Computed values

## Si: the Si(001) surface with 2 P, 1 Si and 1 H added, structure bccd73
DFT-r2SCAN results
energy relative to the initial configuration: -0.37 eV